Calculated properties

SevenNet-0 (machine-learned potential) predicts that O replacing S in monoclinic Li2PbSnS2Se2 in C2, No. 5 (1 out of 8) has a substitutional energy of -1.36 eV. rVV10 predicts that an isolated sheet of monoclinic ZrPt2Se5Te in Cm, No. 8 (2 ML) has a harmonic average of the effective mass of holes over crystal directions of 0.515 m0.